First-principles data

HSE06 run on pyrite iridium dioxide, Br replacing O (BrO), doped with 6.25% bromine finished: density of electronic states g(E) within roughly 0.4 eV on either side of the Fermi level = 0.452 states/eV per atom
mBEEF run on Ga6 Hf1 Pt1 (R-3m), Ta replacing Hf (TaHf), doped with 12.5% tantalum finished: density of electronic states g(E) within roughly 0.4 eV on either side of the Fermi level = 0.286 states/eV per atom
LDA run on TiNb2Sn (P42/mmc), Ta substituting for Nb, 1 in 16 finished: density of electronic states g(E) within roughly 0.4 eV on either side of the Fermi level = 1.255 states/eV per atom
r2SCAN run on ordered Zr₀.₇₅Ti₀.₂₅N (Cmmm), neutral vacancy on the N sublattice (VN) (next to 1 Ti and 5 Zr), supercell size: 32 atoms finished: density of electronic states g(E) within roughly 0.4 eV on either side of the Fermi level = 0.368 states/eV per atom
r2SCAN run on Fe5Pt3 (Cmmm), neutral Fe vacancy (site 3 of 3), 32-atom cell finished: density of electronic states g(E) within roughly 0.4 eV on either side of the Fermi level = 0.666 states/eV per atom, near-E_F spin polarization = -60.40 %, cell spin magnetic moment = 63.35 μB, maximum spin magnetic moment on a single atom = 3.276 μB
r2SCAN run on Zr2AuAl3 (R-3m) finished: density of electronic states g(E) within roughly 0.4 eV on either side of the Fermi level = 0.661 states/eV per atom
SCAN run on Al1 Ni1 Zr1 (P-62m), Au replacing Ni (AuNi) (6-fold site), doped with 16.7% gold finished: density of electronic states g(E) within roughly 0.4 eV on either side of the Fermi level = 0.624 states/eV per atom
HSE06 run on beta-molybdenum digermanide (I4/mmm), Mn replacing Ge (MnGe), doped with 5.56% manganese finished: density of electronic states g(E) within roughly 0.4 eV on either side of the Fermi level = 0.213 states/eV per atom, near-E_F spin polarization = 40.49 %, cell spin magnetic moment = 3.51 μB, maximum spin magnetic moment on a single atom = 4.244 μB